{"formula": "MgZnSSe", "sg": "R3m", "case": "(11-20) surface, 8.1 Å film", "xc": "GGA-PBE", "γ_surf [J m⁻²]": 0.34}
{"formula": "Ga2AlAs2Sb(11-20) surface", "sg": "P3m1, No. 156", "case": "thickness t = 8.3 Å", "xc": "PBE+D3(BJ)", "remark": "doubtful: it includes the strain energy of another functional's geometry", "γ_surf [J m⁻²]": 0.73}
{"formula": "TiTaO4(110) surface", "sg": "I41md, No. 109", "case": "thickness t = 4.7 Å", "xc": "PW91", "remark": "doubtful: it includes the strain energy of another functional's geometry", "γ_surf [J m⁻²]": 1.04}
{"formula": "rhombohedral BiAlO3(11-20) surface", "case": "thickness t = 5.4 Å", "xc": "SevenNet-l3i5 (machine-learned potential)", "γ_surf [J m⁻²]": 0.74}
{"formula": "CoNi", "sg": "R-3m", "case": "(10-10) surface, 5.6 Å film", "xc": "PET-OMat-S (machine-learned potential)", "γ_surf [J m⁻²]": 2.45}
{"formula": "α-Ti(11-20) surface", "sg": "P63/mmc, No. 194", "case": "thickness t = 7.2 Å", "measured": "Ti (P63/mmc): mean surface energy 1.7 J/m²", "xc": "spline MEAM (force field)", "γ_surf [J m⁻²]": 1.69}
{"formula": "PtCu4(001) surface", "sg": "Immm, No. 71", "case": "thickness t = 19.5 Å", "xc": "r²SCAN", "γ_surf [J m⁻²]": 1.95}
{"formula": "InGa2SbAs2(11-20) surface", "sg": "P3m1, No. 156", "case": "thickness t = 6.4 Å", "xc": "MACE-MPA-0+D3(BJ) (machine-learned potential)", "γ_surf [J m⁻²]": 0.66}
{"formula": "Pb3Se2Te(010) surface", "sg": "C2/m, No. 12", "case": "thickness t = 20.2 Å", "xc": "PET-MAD-S 1.6 (machine-learned potential)", "γ_surf [J m⁻²]": 0.35}
{"formula": "C54 TiSi2(001) surface", "sg": "Fddd, No. 70", "case": "thickness t = 6.4 Å", "xc": "LDA", "γ_surf [J m⁻²]": 2.34}
{"formula": "Ru2CoCu(110) surface", "sg": "Pmmm, No. 47", "case": "thickness t = 8.4 Å", "xc": "GGA-PBEsol", "remark": "doubtful", "γ_surf [J m⁻²]": 2.29}
{"formula": "Fe3Al(110) surface", "sg": "Fm-3m, No. 225", "case": "thickness t = 6.1 Å", "xc": "SevenNet-l3i5 (machine-learned potential)", "γ_surf [J m⁻²]": 1.74}
{"formula": "In2PSb", "sg": "R3m", "case": "(11-20) surface, 4.4 Å film", "xc": "GGA-PBE", "remark": "doubtful: it includes the strain energy of another functional's geometry", "γ_surf [J m⁻²]": 0.33}
{"formula": "orthorhombic InS(001) surface", "case": "thickness t = 5.9 Å", "xc": "GGA-PBEsol", "γ_surf [J m⁻²]": 0.66}
{"formula": "Ni2GaAs(100) surface", "sg": "Pmn21, No. 31", "case": "thickness t = 5.1 Å", "xc": "MACE-MPA-0 (machine-learned potential)", "γ_surf [J m⁻²]": 1.16}
{"formula": "TiWGe2Si2(110) surface", "sg": "F222, No. 22", "case": "thickness t = 8.2 Å", "xc": "rev-vdW-DF2", "remark": "doubtful: it includes the strain energy of another functional's geometry", "γ_surf [J m⁻²]": 1.95}
{"formula": "AgCu", "sg": "P4/nmm", "case": "(001) surface, 14.3 Å film", "xc": "GGA-PBEsol", "γ_surf [J m⁻²]": 1.14}
{"formula": "BaSrO2(110) surface", "sg": "P4/mmm, No. 123", "case": "thickness t = 10.7 Å", "xc": "r²SCAN", "remark": "doubtful: it includes the strain energy of another functional's geometry", "γ_surf [J m⁻²]": 0.39}
{"formula": "GaAl3Sb4", "sg": "R3m", "case": "(11-20) surface, 4.4 Å film", "xc": "PET-MAD-S 1.6+D3(BJ) (machine-learned potential)", "γ_surf [J m⁻²]": 0.65}
{"formula": "baddeleyite-type TiO2(001) surface", "case": "thickness t = 9.9 Å", "measured": "TiO2 (rutile, P42/mnm): mean surface energy 2.2 J/m² (anhydrous surface)", "xc": "GGA-PBEsol", "remark": "doubtful: the reference from which the result counts may be unsound", "γ_surf [J m⁻²]": 0.93}
{"formula": "C3Si", "sg": "R3m", "case": "(11-20) surface, 7.1 Å film", "xc": "GGA-PBE", "γ_surf [J m⁻²]": 2.05}
{"formula": "Mo2Fe", "sg": "Fmmm", "case": "(001) surface, 6.4 Å film", "xc": "SevenNet-0 (machine-learned potential)", "γ_surf [J m⁻²]": 2.83}
{"formula": "CoAl3(11-20) surface", "sg": "R-3m, No. 166", "case": "thickness t = 7.0 Å", "xc": "r²SCAN", "remark": "doubtful: it includes the strain energy of another functional's geometry", "γ_surf [J m⁻²]": 1.47}
{"formula": "h-TiAl2(100) surface", "case": "thickness t = 5.9 Å", "xc": "GGA-PBE", "γ_surf [J m⁻²]": 1.72}